monoclinic C9H3F2NO2S (C2/c, monoclinic) was studied in r2SCAN+D3(BJ) (remark: doubtful), where its hole effective mass mh* harmonically averaged over directions equals 4.518 m0.
Within HSE06+D3(BJ), monoclinic ClISr (C2/m, monoclinic) (on the lattice of CaClI) (remark: doubtful) is found to have a hole effective mass mh* harmonically averaged over directions of 1.016 m0.
Within DFT-LDA, tetragonal AuBr3Cs perovskite (I4/mmm, tetragonal) (-2.4% biaxial strain in the (001) plane) is found to have a hole effective mass mh* harmonically averaged over directions of 0.137 m0.
Within DFT (PBEsol), tetragonal HgMgP4Sn2 (I-4, tetragonal) is found to have a hole effective mass mh* harmonically averaged over directions of 0.138 m0, a shear modulus (VRH average) of 27.98 GPa, a Young's modulus E in the Hill approximation of 73.19 GPa, a single-crystal elastic constant C11 of 87.46 GPa and a single-crystal elastic constant C12 of 52.13 GPa.
O1-NiO2 (-1.6% uniaxial strain along [1-100]) was studied in rVV10 (remark: doubtful: it relaxed to a cell whose proportions differ from the given one's by over 8%), where its hole effective mass mh* harmonically averaged over directions equals 3.055 m0, its E_strain equals 2.487 meV atom⁻¹ and its uniaxial stress (+ tensile, − compressive) equals -4.967 GPa.
Within r2SCAN meta-GGA, monoclinic C4H5F2NO2 (P2_1/c, monoclinic) (remark: doubtful) is found to have a hole effective mass mh* harmonically averaged over directions of 7.878 m0.
monoclinic C2H6Zn (P2_1/c, monoclinic) was studied in rVV10 (remark: doubtful), where its hole effective mass mh* harmonically averaged over directions equals 1.974 m0.
Within r2SCAN meta-GGA, orthorhombic CdCu2Se2Te2Ti (Fmm2, orthorhombic) is found to have a hole effective mass mh* harmonically averaged over directions of 0.626 m0.
hexagonal F3Y (P6_3/mmc, hexagonal) was studied in SCAN, where its hole effective mass mh* harmonically averaged over directions equals 2.363 m0.
Within r2SCAN+D3(BJ), C2H4As4 (Cc) (remark: doubtful) is found to have a hole effective mass mh* harmonically averaged over directions of 1.065 m0.
orthorhombic Al4GeS10Zr (Amm2, orthorhombic) was studied in DFT (PBEsol), where its hole effective mass mh* harmonically averaged over directions equals 0.514 m0.
Within vdW-DF2, PbLaBiZrO6 (R3) is found to have a hole effective mass mh* harmonically averaged over directions of 2.557 m0 and a median ħω of optical transitions of 5.694 eV.